Calculations on rhombohedral NaN3 with DD-r²SCANH yield an excess of the least direct gap over the band gap by DD-r2SCANH of 0.51 eV.
Calculations on ordered Mg0.5Hg0.5Te (#122) with DD-r²SCANH with spin-orbit coupling yield an excess of the least direct gap over the band gap by DD-r2SCANH of 0.00 eV.
With DD-r²SCANH with spin-orbit coupling, we obtain for Mg2NbN3 (Amm2) an excess of the least direct gap over the band gap by DD-r2SCANH of 0.75 eV.
With DD-r²SCANH with spin-orbit coupling, we obtain for Cs10CrAs14O4I2 (P1) an excess of the least direct gap over the band gap by DD-r2SCANH of 0.00 eV.
With DD-r²SCANH, we obtain for AlBO3 (Pna21) an excess of the least direct gap over the band gap by DD-r2SCANH of 0.00 eV.
With DD-r²SCANH, we obtain for AlPO4 (#215) an excess of the least direct gap over the band gap by DD-r2SCANH of 1.04 eV.
With DD-r²SCANH with spin-orbit coupling, we obtain for Ca2Bi2O2Se3 (#12) an excess of the least direct gap over the band gap by DD-r2SCANH of 0.08 eV.
With DD-r²SCANH with spin-orbit coupling, we obtain for RbTlBr4 (#88) an excess of the least direct gap over the band gap by DD-r2SCANH of 0.00 eV.
With DD-r²SCANH with spin-orbit coupling, we obtain for defect chalcopyrite ZnAl2Se4 an excess of the least direct gap over the band gap by DD-r2SCANH of 0.00 eV.
With DD-r²SCANH with spin-orbit coupling, we obtain for InSe (#12) an excess of the least direct gap over the band gap by DD-r2SCANH of 0.00 eV.
With DD-r²SCANH, we obtain for B2S3 (#199) an excess of the least direct gap over the band gap by DD-r2SCANH of 0.10 eV.
With DD-r²SCANH with spin-orbit coupling, we obtain for RhTaO4 (I41md) an excess of the least direct gap over the band gap by DD-r2SCANH of 0.03 eV.
Calculations on Al2O3 (#60) with DD-r²SCANH yield an excess of the least direct gap over the band gap by DD-r2SCANH of 0.00 eV.
With DD-r²SCANH, we obtain for BeO (#109) an excess of the least direct gap over the band gap by DD-r2SCANH of 0.82 eV.
Calculations on KGa3Te8Cl12 (#155) with DD-r²SCANH with spin-orbit coupling yield an excess of the least direct gap over the band gap by DD-r2SCANH of 0.01 eV.
Calculations on Ga4Al2Te3S3 (Cm) with DD-r²SCANH with spin-orbit coupling yield an excess of the least direct gap over the band gap by DD-r2SCANH of 0.19 eV.
Calculations on Cs4Cu3AuTe14Se2 (#1) with DD-r²SCANH with spin-orbit coupling yield an excess of the least direct gap over the band gap by DD-r2SCANH of 0.03 eV.
With DD-r²SCANH with spin-orbit coupling, we obtain for SrZrO3 (#20) an excess of the least direct gap over the band gap by DD-r2SCANH of 0.00 eV.
With DD-r²SCANH with spin-orbit coupling, we obtain for BaAgCuSiSe4 (#82) an excess of the least direct gap over the band gap by DD-r2SCANH of 0.45 eV.
With DD-r²SCANH with spin-orbit coupling, we obtain for M-fergusonite LuNbO4 an excess of the least direct gap over the band gap by DD-r2SCANH of 0.10 eV.
With DD-r²SCANH, we obtain for MgAl2O4 (#63) an excess of the least direct gap over the band gap by DD-r2SCANH of 0.00 eV.
With DD-r²SCANH with spin-orbit coupling, we obtain for CaSeO4 (#88) an excess of the least direct gap over the band gap by DD-r2SCANH of 0.04 eV.
With DD-r²SCANH, we obtain for CaB2O4 (P21/c) an excess of the least direct gap over the band gap by DD-r2SCANH of 0.00 eV.
With DD-r²SCANH with spin-orbit coupling, we obtain for YPO4 (#189) an excess of the least direct gap over the band gap by DD-r2SCANH of 0.00 eV.